In2 Ni1 Pd1 (P4/mmm) by SCAN (remark: doubtful: it includes the strain energy of another functional's geometry) -> energy of mixing from PdIn and NiIn in the Pm-3m structure 32.51 meV/atom